Relaxed structures from a DFT study of B on Ga's site next to a vacancy of Ga in GaAs (F-43m)

They can include metastable forms, forms that only their symmetry keeps from distorting, and reference structures, such as a clean host or a free molecule. Many lattices were held, and may come from another functional. Learned potentials proposed many of the starting structures, and made any amorphous part.

A supercell with the defect (108 As, 1 B and 106 Ga atoms, net moment 3 μB), relaxed in HSE06:
215
Lattice="0 0 -17.0037 17.0042 0 0 0 -17.0043 0" pbc="T T T"
Ga 11.34 -17 -16.999
Ga 2.771 -14.228 -16.986
Ga 8.476 -14.198 -16.999
Ga 14.169 -14.169 -16.973
Ga 11.331 -11.331 -16.996
Ga 17 -11.34 -16.999
Ga 2.834 -8.502 -17
Ga 14.198 -8.476 -16.999
Ga 5.62 -5.62 -16.989
B 2.865 -2.864 -16.998
Ga 8.502 -2.834 -17
Ga 14.227 -2.772 -16.987
As 1.592 -4.083 -15.752
As 4.083 -1.592 -15.752
As 1.264 -15.712 -15.726
As 15.712 -1.265 -15.726
As 7.039 -15.634 -15.597
As 12.751 -15.59 -15.571
As 4.223 -12.781 -15.592
As 9.905 -12.767 -15.59
As 15.59 -12.751 -15.571
As 1.415 -9.919 -15.587
As 7.073 -9.926 -15.589
As 12.767 -9.905 -15.59
As 4.251 -7.086 -15.585
As 9.926 -7.073 -15.589
As 15.634 -7.039 -15.597
As 7.086 -4.251 -15.585
As 12.781 -4.223 -15.592
As 9.919 -1.415 -15.587
Ga 0.049 -2.752 -14.301
Ga 2.752 -0.048 -14.301
Ga 0.017 -14.228 -14.219
Ga 5.649 -14.192 -14.179
Ga 11.33 -14.173 -14.165
Ga 2.829 -11.346 -14.175
Ga 8.497 -11.343 -14.173
Ga 14.173 -11.33 -14.165
Ga 0.006 -8.488 -14.175
Ga 5.667 -8.505 -14.169
Ga 11.343 -8.497 -14.173
Ga 8.505 -5.667 -14.169
Ga 2.843 -5.606 -14.231
Ga 14.192 -5.649 -14.179
Ga 5.605 -2.843 -14.231
Ga 11.346 -2.829 -14.175
Ga 8.488 -0.006 -14.175
Ga 14.228 -0.017 -14.219
As 4.207 -15.641 -12.83
As 9.908 -15.594 -12.755
As 15.585 -15.585 -12.759
As 1.41 -12.778 -12.779
As 7.071 -12.766 -12.762
As 12.752 -12.752 -12.752
As 4.246 -9.922 -12.757
As 9.919 -9.919 -12.757
As 15.594 -9.908 -12.754
As 7.086 -7.086 -12.754
As 12.766 -7.071 -12.762
As 1.428 -7.041 -12.797
As 4.252 -4.252 -12.755
As 9.922 -4.246 -12.757
As 15.641 -4.207 -12.83
As 1.416 -1.416 -12.769
As 7.041 -1.428 -12.797
As 12.778 -1.41 -12.779
Ga 2.829 -14.202 -11.374
Ga 0 -11.35 -11.35
Ga 2.831 -8.48 -11.361
Ga 0.006 -5.641 -11.37
Ga 8.48 -2.831 -11.361
Ga 14.202 -2.829 -11.374
Ga -0.001 0.001 -11.351
Ga 5.641 -0.006 -11.37
Ga 11.35 0 -11.35
Ga 8.493 -14.175 -11.337
Ga 14.173 -14.173 -11.339
Ga 5.662 -11.343 -11.339
Ga 11.336 -11.336 -11.336
Ga 8.503 -8.503 -11.337
Ga 14.175 -8.493 -11.336
Ga 5.669 -5.669 -11.338
Ga 11.343 -5.661 -11.339
Ga 2.831 -2.831 -11.349
As 1.417 -15.592 -9.924
As 7.065 -15.598 -9.935
As 12.756 -15.59 -9.918
As 4.24 -12.772 -9.937
As 9.916 -12.756 -9.92
As 15.59 -12.756 -9.918
As 1.421 -9.917 -9.938
As 7.082 -9.921 -9.92
As 12.756 -9.916 -9.92
As 4.249 -7.084 -9.922
As 9.921 -7.082 -9.92
As 15.598 -7.065 -9.935
As 1.418 -4.246 -9.925
As 7.084 -4.249 -9.922
As 12.772 -4.24 -9.937
As 4.246 -1.418 -9.925
As 9.917 -1.421 -9.938
As 15.592 -1.416 -9.924
Ga 0.005 -14.177 -8.499
Ga 5.66 -14.176 -8.506
Ga 11.337 -14.173 -8.502
Ga 2.832 -11.343 -8.503
Ga 8.5 -11.338 -8.502
Ga 14.173 -11.337 -8.502
Ga 0.002 -8.5 -8.513
Ga 5.664 -8.502 -8.501
Ga 11.338 -8.5 -8.502
Ga 2.832 -5.663 -8.506
Ga 8.502 -5.664 -8.501
Ga 14.176 -5.66 -8.506
Ga 0.004 -2.831 -8.504
Ga 5.663 -2.832 -8.506
Ga 11.343 -2.831 -8.503
Ga 2.831 -0.003 -8.504
Ga 8.5 -0.002 -8.513
Ga 14.177 -0.005 -8.499
As 4.245 -15.592 -7.08
As 9.92 -15.592 -7.085
As 15.597 -15.597 -7.072
As 1.423 -12.771 -7.069
As 7.081 -12.756 -7.087
As 12.756 -12.756 -7.082
As 4.244 -9.911 -7.076
As 9.919 -9.919 -7.085
As 15.592 -9.92 -7.085
As 1.419 -7.082 -7.084
As 7.081 -7.081 -7.081
As 12.756 -7.081 -7.087
As 4.25 -4.25 -7.083
As 9.911 -4.244 -7.076
As 15.593 -4.245 -7.08
As 1.416 -1.416 -7.08
As 7.082 -1.419 -7.085
As 12.771 -1.423 -7.068
Ga 8.502 -14.172 -5.669
Ga 14.176 -14.176 -5.661
Ga 0.005 -11.344 -5.661
Ga 5.664 -11.338 -5.667
Ga 11.337 -11.337 -5.667
Ga 8.501 -8.501 -5.666
Ga 14.172 -8.501 -5.669
Ga -0.001 -5.666 -5.663
Ga 5.664 -5.664 -5.656
Ga 11.338 -5.664 -5.667
Ga 2.832 -2.832 -5.662
Ga 5.666 0.001 -5.663
Ga 11.344 -0.005 -5.661
Ga 2.831 -14.2 -5.633
Ga 2.834 -8.481 -5.646
Ga 8.481 -2.834 -5.646
Ga 14.201 -2.83 -5.633
Ga 0.008 -0.008 -5.643
As 1.428 -15.638 -4.189
As 7.084 -15.588 -4.249
As 12.769 -15.593 -4.232
As 4.249 -12.757 -4.246
As 9.919 -12.754 -4.249
As 15.593 -12.769 -4.232
As 1.418 -9.918 -4.248
As 7.081 -9.916 -4.248
As 12.754 -9.919 -4.249
As 9.917 -7.081 -4.248
As 15.588 -7.084 -4.249
As 4.242 -7.046 -4.21
As 1.422 -4.247 -4.238
As 7.046 -4.242 -4.21
As 12.757 -4.249 -4.246
As 4.247 -1.422 -4.239
As 9.918 -1.419 -4.248
As 15.638 -1.428 -4.189
Ga 0.015 -14.192 -2.798
Ga 5.667 -14.172 -2.83
Ga 11.337 -14.174 -2.827
Ga 2.834 -11.337 -2.829
Ga 8.5 -11.335 -2.829
Ga 14.174 -11.337 -2.827
Ga 0.001 -8.502 -2.832
Ga 5.665 -8.493 -2.828
Ga 11.335 -8.5 -2.829
Ga 8.494 -5.665 -2.828
Ga 14.173 -5.667 -2.83
Ga 2.828 -5.612 -2.769
Ga 5.613 -2.828 -2.77
Ga 11.338 -2.834 -2.829
Ga 8.502 -0.001 -2.832
Ga 14.192 -0.014 -2.798
Ga 0.054 -2.849 -2.741
Ga 2.849 -0.054 -2.741
As 4.252 -15.581 -1.4
As 9.916 -15.59 -1.414
As 15.594 -15.594 -1.363
As 1.422 -12.753 -1.408
As 7.083 -12.757 -1.414
As 12.753 -12.753 -1.413
As 4.25 -9.919 -1.415
As 9.907 -9.907 -1.411
As 15.59 -9.916 -1.414
As 1.419 -7.086 -1.416
As 12.757 -7.082 -1.414
As 7.049 -7.049 -1.408
As 15.581 -4.252 -1.4
As 9.919 -4.25 -1.415
As 7.086 -1.419 -1.416
As 12.753 -1.422 -1.408
As 4.104 -4.104 -1.256
As 1.649 -1.649 -1.244
Ga 5.65 -11.353 -0.002
Ga 8.481 -8.481 0.001
Ga 0.072 -5.602 -0.007
Ga 11.353 -5.65 -0.002
Ga 5.602 -0.072 -0.007

A supercell with the defect (108 As, 1 B and 106 Ga atoms, net moment 1 μB), relaxed in HSE06:
215
Lattice="0 0 -17.0037 17.0042 0 0 0 -17.0043 0" pbc="T T T"
Ga 8.479 -14.198 -17.002
Ga -0.001 -11.342 -16.996
Ga 11.341 -11.341 -17.001
Ga 2.834 -8.504 -17
Ga 14.198 -8.48 -17.002
Ga 5.63 -5.63 -16.986
B 2.881 -2.88 -16.998
Ga 8.503 -2.835 -17
Ga 11.342 0.001 -16.996
As 1.601 -4.094 -15.756
As 4.094 -1.601 -15.756
As 1.33 -15.644 -15.682
As 15.641 -1.334 -15.678
As 7.042 -15.633 -15.597
As 12.753 -15.567 -15.598
As 4.235 -12.767 -15.586
As 9.906 -12.764 -15.59
As 15.567 -12.754 -15.598
As 1.414 -9.916 -15.586
As 7.078 -9.923 -15.587
As 12.764 -9.906 -15.59
As 4.253 -7.09 -15.583
As 9.923 -7.078 -15.587
As 15.633 -7.042 -15.596
As 7.09 -4.253 -15.583
As 12.767 -4.236 -15.586
As 9.916 -1.414 -15.586
Ga 0.071 -2.775 -14.292
Ga 2.774 -0.07 -14.293
Ga 14.192 -16.986 -14.215
Ga 5.654 -14.19 -14.178
Ga 11.333 -14.171 -14.172
Ga 16.988 -14.193 -14.217
Ga 2.828 -11.339 -14.174
Ga 8.498 -11.342 -14.171
Ga 14.171 -11.333 -14.172
Ga 0.005 -8.49 -14.172
Ga 5.668 -8.507 -14.166
Ga 11.342 -8.498 -14.171
Ga 8.507 -5.668 -14.166
Ga 14.19 -5.654 -14.178
Ga 2.847 -5.613 -14.226
Ga 5.612 -2.847 -14.226
Ga 11.339 -2.828 -14.174
Ga 8.49 -0.005 -14.172
As 4.211 -15.638 -12.827
As 9.912 -15.59 -12.756
As 15.583 -15.583 -12.762
As 1.41 -12.774 -12.779
As 7.073 -12.764 -12.758
As 12.751 -12.751 -12.754
As 4.246 -9.922 -12.753
As 9.919 -9.919 -12.755
As 15.59 -9.912 -12.756
As 7.086 -7.086 -12.751
As 12.764 -7.073 -12.758
As 1.428 -7.043 -12.793
As 4.253 -4.253 -12.753
As 9.922 -4.246 -12.753
As 15.639 -4.212 -12.827
As 1.416 -1.416 -12.765
As 7.043 -1.427 -12.793
As 12.773 -1.411 -12.778
Ga 2.825 -14.204 -11.373
Ga 2.83 -8.481 -11.356
Ga 0.007 -5.645 -11.364
Ga 8.481 -2.83 -11.356
Ga 14.204 -2.825 -11.373
Ga 5.645 -0.007 -11.364
Ga 11.346 -17 -11.346
Ga 17.001 -17.001 -11.349
Ga 8.495 -14.175 -11.334
Ga 14.169 -14.169 -11.337
Ga 5.66 -11.344 -11.335
Ga 11.336 -11.336 -11.334
Ga 17 -11.346 -11.347
Ga 8.503 -8.503 -11.334
Ga 14.174 -8.495 -11.334
Ga 5.669 -5.67 -11.335
Ga 11.344 -5.66 -11.335
Ga 2.833 -2.833 -11.345
As 1.414 -15.593 -9.923
As 7.067 -15.598 -9.929
As 12.758 -15.59 -9.915
As 4.237 -12.774 -9.935
As 9.917 -12.756 -9.917
As 15.59 -12.758 -9.915
As 1.42 -9.918 -9.933
As 7.081 -9.922 -9.918
As 12.756 -9.917 -9.917
As 4.249 -7.083 -9.919
As 9.922 -7.081 -9.918
As 15.597 -7.067 -9.929
As 1.417 -4.245 -9.923
As 7.083 -4.249 -9.919
As 12.774 -4.237 -9.935
As 4.245 -1.416 -9.923
As 9.918 -1.42 -9.933
As 15.593 -1.414 -9.923
Ga 0.001 -14.18 -8.492
Ga 5.656 -14.177 -8.501
Ga 11.339 -14.172 -8.497
Ga 2.828 -11.346 -8.499
Ga 8.5 -11.338 -8.499
Ga 14.172 -11.339 -8.497
Ga -0.002 -8.503 -8.505
Ga 5.664 -8.503 -8.498
Ga 11.338 -8.5 -8.499
Ga 2.831 -5.663 -8.503
Ga 8.503 -5.664 -8.498
Ga 14.177 -5.656 -8.501
Ga 0.003 -2.83 -8.5
Ga 5.662 -2.831 -8.503
Ga 11.346 -2.828 -8.499
Ga 2.83 -0.003 -8.5
Ga 8.503 0.002 -8.505
Ga 14.18 -0.001 -8.492
As 4.239 -15.592 -7.073
As 9.928 -15.594 -7.077
As 15.596 -15.596 -7.063
As 1.419 -12.773 -7.064
As 7.079 -12.757 -7.087
As 12.759 -12.759 -7.077
As 4.244 -9.914 -7.076
As 9.919 -9.919 -7.083
As 15.594 -9.928 -7.077
As 1.418 -7.08 -7.082
As 7.081 -7.081 -7.079
As 12.757 -7.079 -7.087
As 4.249 -4.249 -7.08
As 9.914 -4.244 -7.076
As 15.592 -4.239 -7.073
As 1.415 -1.415 -7.077
As 7.08 -1.418 -7.082
As 12.773 -1.419 -7.064
Ga 5.664 -17.001 -5.66
Ga 8.504 -14.171 -5.669
Ga 5.662 -11.339 -5.665
Ga 11.339 -11.339 -5.665
Ga 8.501 -8.501 -5.664
Ga 14.171 -8.504 -5.669
Ga 5.664 -5.664 -5.655
Ga 11.339 -5.662 -5.665
Ga 17.001 -5.664 -5.66
Ga 2.83 -2.83 -5.66
Ga 11.358 -17.002 -5.645
Ga 2.819 -14.204 -5.621
Ga 14.175 -14.175 -5.644
Ga 17.002 -11.358 -5.645
Ga 2.832 -8.484 -5.646
Ga 8.484 -2.832 -5.646
Ga 14.203 -2.819 -5.621
Ga 0.01 -0.01 -5.631
As 1.409 -15.629 -4.17
As 7.086 -15.588 -4.249
As 12.787 -15.6 -4.21
As 4.246 -12.758 -4.244
As 9.92 -12.756 -4.248
As 15.6 -12.787 -4.21
As 1.416 -9.92 -4.247
As 7.08 -9.918 -4.247
As 12.756 -9.92 -4.248
As 9.918 -7.08 -4.247
As 15.588 -7.086 -4.249
As 4.243 -7.05 -4.212
As 1.423 -4.247 -4.235
As 7.05 -4.243 -4.212
As 12.758 -4.246 -4.244
As 4.247 -1.424 -4.235
As 9.92 -1.416 -4.248
As 15.628 -1.408 -4.171
Ga 8.505 -17.002 -2.831
Ga 5.671 -14.169 -2.833
Ga 11.346 -14.171 -2.829
Ga 2.826 -11.341 -2.829
Ga 8.503 -11.336 -2.83
Ga 14.171 -11.346 -2.829
Ga 5.664 -8.497 -2.828
Ga 11.336 -8.504 -2.83
Ga 17.002 -8.506 -2.831
Ga 8.497 -5.664 -2.828
Ga 14.169 -5.672 -2.833
Ga 2.83 -5.619 -2.77
Ga 5.618 -2.83 -2.77
Ga 11.341 -2.826 -2.829
Ga 14.251 -16.952 -2.728
Ga 16.951 -14.251 -2.727
Ga 0.039 -2.847 -2.746
Ga 2.847 -0.04 -2.746
As 4.258 -15.577 -1.402
As 9.92 -15.589 -1.414
As 1.405 -12.756 -1.42
As 7.084 -12.756 -1.414
As 12.763 -12.763 -1.408
As 4.247 -9.921 -1.416
As 9.913 -9.913 -1.41
As 15.589 -9.92 -1.414
As 1.418 -7.089 -1.416
As 7.054 -7.054 -1.41
As 12.756 -7.084 -1.414
As 15.577 -4.258 -1.402
As 9.921 -4.247 -1.416
As 7.089 -1.418 -1.416
As 12.756 -1.405 -1.42
As 4.117 -4.116 -1.258
As 1.682 -1.682 -1.257
As 15.754 -15.755 -1.184
Ga 14.224 -14.224 -0.053
Ga 2.794 -14.187 -0.002
Ga 5.657 -11.346 -0.003
Ga 8.486 -8.486 0
Ga 11.345 -5.658 -0.003
Ga 0.069 -5.608 -0.007
Ga 14.185 -2.796 -0.003
Ga 5.607 -0.069 -0.007
